Simulation summary

Q: What does DFT (LDA) give for HgMgSe2(11-20) (space group P3m1) (t_film = 4.3 Å)?
A: The mean distance to the nearest neighbour is 2.501 Å, the distance between the film's outermost nuclei is 2.688 Å and the shortest distance between two atoms is 2.480 Å.